Computed values

formula; space group; case; method; wavenumber of the lowest-lying optical phonon at the Brillouin zone centre (negative if imaginary) [cm-1]
orthorhombic LaAuSe2; Pnnm; (010) plane strained biaxially by -4.5%; PET-OMat-S+D3(BJ) (machine-learned potential); -29.11
triclinic AsCl2Br; P1; pressure: 4 GPa; LDA; 77.95
trigonal GaBP2; P3m1; (0001) plane strained biaxially by -3%; HSE06; 70.57
tetragonal Sr2Mn2OTe2F2; I4/mmm; under uniaxial strain of -1.5% in the [110] direction, other dimensions fixed; CHGNet 0.3.0 (machine-learned potential); 37.56